Ba1 Na1 O6 Ta2 (Cmmm, no. 65)
functional: HSE
D(E) averaged from about 0.4 eV below to about 0.4 eV above E_F: 0.152 states/eV per atom